First-principles data

We ran r2SCAN+rVV10 on Ba$_3$In$_2$Sb$_4$ (space group #15) and found that its electron mass (along b) is 0.24 m_e, its electron mass (at 19° from a) is 0.54 m_e and its electron mass (at 19° from the normal to the ab plane) is 0.80 m_e.
We ran r²SCAN on K$_3$Nd(PO$_4$)$_2$ (space group #11) and found that its electron mass (along b) is 0.63 m_e, its electron mass (at 18° from the normal to the ab plane) is 1.2 m_e and its electron mass (at 18° from a) is 1.8 m_e.
When Ag$_3$(AsO$_4$)$_2$ (space group #1) is calculated with r²SCAN, the electron mass (at 15° from [101]) is 2.7 m_e, the electron mass (at 16° from [10−1]) is 3.7 m_e and the electron mass (at 2° from b) is 11 m_e.
When CsPbPSe$_4$ (space group #62) is calculated with r2SCAN+rVV10, the electron mass (along c) is 0.56 m_e, the electron mass (along b) is 0.58 m_e and the electron mass (along a) is 11 m_e.
When InTeF (space group #11) is calculated with r2SCAN+rVV10, the electron mass (along b) is 0.22 m_e, the electron mass (at 4° from the normal to the ab plane) is 0.35 m_e and the electron mass (at 4° from a) is 0.99 m_e.
We ran r²SCAN on K2Cu4Sc4S9 (space group C2/m) and found that its electron mass (along b) is 0.42 m_e and its electron mass (along a) is 2.6 m_e.
We ran r2SCAN+U on CrVMoO$_7$ (space group #2) and found that its electron mass (at 48° from b) is 4.3 m_e, its electron mass (at 29° from the normal to the bc plane) is 8.6 m_e and its electron mass (at 43° from c) is 21 m_e.
We ran r2SCAN+U on Mn$_2$PtO$_6$ (space group #150) and found that its electron mass (in the ab plane) is 2.0 m_e and its electron mass (along c) is 1.8 m_e.
We ran r²SCAN on TlGaSb2O8 (space group Cmmm) and found that its electron mass (along c) is 0.18 m_e, its electron mass (along a) is 0.20 m_e and its electron mass (along b) is 0.26 m_e.
When Ag$_2$In$_2$Te$_3$S (space group #5) is calculated with r2SCAN+rVV10, the electron mass (at 11° from a) is 0.078 m_e, the electron mass (at 11° from the normal to the ab plane) is 0.10 m_e and the electron mass (along b) is 0.10 m_e.
We ran r2SCAN+U on the thallium cobalt manganese chloride Tl2CoMnCl6 (space group P-1) and found that its electron mass (at 10° from [1−11]) is 14 m_e, its electron mass (at 6° from [111]) is 15 m_e and its electron mass (at 12° from [1−1−1]) is 30 m_e.
We ran r2SCAN+U+rVV10 on KTlFe$_2$Br$_8$ (space group #2) and found that its electron mass (along a) is 2.4 m_e and its electron mass (along c) is 29 m_e.
When Ba$_2$Sr$_2$CaTi$_5$O$_{15}$ (space group #6) is calculated with r²SCAN, the electron mass (along b) is 0.50 m_e, the electron mass (at 19° from [10−1]) is 0.53 m_e and the electron mass (at 18° from [101]) is 12 m_e.
When CsTlNiBr6 (space group P312) is calculated with r2SCAN+U+rVV10, the electron mass (in the ab plane) is 1.2 m_e and the electron mass (along c) is 1.5 m_e.
When Hg$_4$SiSe$_6$ (space group #9) is calculated with r2SCAN+rVV10, the electron mass (at 11° from [10−1]) is 0.070 m_e and the electron mass (across that direction) is 0.11 m_e.
We ran r²SCAN on CaMg2ZnF8 (space group Cmmm) and found that its electron mass (along c) is 0.56 m_e, its electron mass (along a) is 0.57 m_e and its electron mass (along b) is 0.58 m_e.
We ran r²SCAN on LiGaSnO4 (space group Imma) and found that its electron mass (along a) is 0.33 m_e, its electron mass (along c) is 0.35 m_e and its electron mass (along b) is 0.37 m_e.
When olivine-type Mn$_2$SnSe$_4$ is calculated with r2SCAN+rVV10, the electron mass (along b) is 0.64 m_e, the electron mass (along c) is 1.1 m_e and the electron mass (along a) is 2.9 m_e.
We ran r²SCAN on CeMgTcN$_3$ (space group #11) and found that its electron mass (at 18° from [10−1]) is 1.3 m_e, its electron mass (along b) is 2.2 m_e and its electron mass (at 4° from [101]) is 3.5 m_e.
When BaTi$_8$O$_{16}$ (space group #82) is calculated with r2SCAN+U, the electron mass (along c) is 1.6 m_e.
When CaNTe (space group P21/c) is calculated with r2SCAN+rVV10, the electron mass (at 3° from c) is 0.96 m_e, the electron mass (along b) is 1.3 m_e and the electron mass (at 3° from the normal to the bc plane) is 5.9 m_e.
When LiTaSeS (space group #186) is calculated with r²SCAN, the electron mass (in the ab plane) is 0.62 m_e and the electron mass (along c) is 0.41 m_e.
We ran r²SCAN on MgAl$_{10}$O$_{16}$ (space group #160) and found that its electron mass (in the ab plane) is 0.41 m_e and its electron mass (along c) is 0.42 m_e.
When C6H5O3PSn (space group Cc) is calculated with r2SCAN+rVV10, the electron mass (at 6° from a) is 1.8 m_e, the electron mass (at 6° from the normal to the ab plane) is 1.9 m_e and the electron mass (along b) is 7.8 m_e.